Computed values

Calculations on the yttrium ruthenium oxide Y2RuO7 (P-1, triclinic) with r2SCAN+rVV10 (remark: the magnetic order is undecided) yield a magnetization M of 0.00 Bohr magnetons per atom. With r2SCAN meta-GGA, we obtain for AlPO4 (Imma) a magnetization M of 0.00 Bohr magnetons per atom. Calculations on the strontium silver gallium selenide SrAg3GaSe4 (Fdd2, orthorhombic) with r2SCAN+rVV10 yield a magnetization M of 0.00 Bohr magnetons per atom. Calculations on Rb13Fe17O32 (R3) with r2SCAN+U yield a magnetization M of 0.05 Bohr magnetons per atom. Calculations on CoGeNS2 (P63/mmc, hexagonal) with r2SCAN+rVV10 yield a magnetization M of 0.00 Bohr magnetons per atom. With r2SCAN+rVV10, we obtain for the niobium manganese carbide NbMn2C2 (P-3, trigonal) a magnetization M of 0.84 Bohr magnetons per atom. With rev-vdW-DF2, we obtain for S3SiSn (C2/m, monoclinic) a magnetization M of 0.00 Bohr magnetons per atom. Calculations on ordered MgIn1.25Ga0.75 (P-43m, cubic) with r2SCAN meta-GGA yield a magnetization M of 0.00 Bohr magnetons per atom. With r2SCAN meta-GGA, we obtain for the rubidium chromium oxide RbCr3O8 (P-3, trigonal) (remark: the magnetic order is undecided) a magnetization M of 0.25 Bohr magnetons per atom. Calculations on C9Ga9Mn12Nb4Zr2 (C2/m, monoclinic) with r2SCAN meta-GGA yield a magnetization M of 0.00 Bohr magnetons per atom. With r2SCAN meta-GGA, we obtain for coesite (O2Si) a magnetization M of 0.00 Bohr magnetons per atom. With r2SCAN meta-GGA, we obtain for the lithium aluminum sulfide Li5AlS4 (Pnma, orthorhombic) a magnetization M of 0.00 Bohr magnetons per atom.